Calculated properties

| Crystal | Space group | Theory | Formation energy [eV per atom] |
|---|---|---|---|
| Cs2CaMn2Te4 | C2/m | PBEsol | -0.8 |